{"compound": "bare Cu(111)", "system": "MoCl5 adsorbed on a full inhibitor layer of butylphosphonic acid (bound by BuPO3H2 → PC4H10O3* + ½ H2; 5.4 per nm²), 1.48 nm² cell, gas at 10 Pa", "method": "transition-state theory on r2SCAN+rVV10", "remark": "not checked against measurements; the adsorbed precursor is ionized, so this holds only at about one per cell; with estimated vibrations", "lg θ_eq for molecular adsorption at 400 °C, with no reactions considered": -6.1}
{"compound": "gaseous MoO2I", "system": "name: iododioxomolybdenum", "method": "ωB97X-D3(BJ)", "central atom–ligand distance d(Mo–O) [Å]": 1.670, "Mo–I separation [Å]": 2.580, "∠I–Mo–O [degrees]": 118, "O–Mo–O angle [degrees]": 112}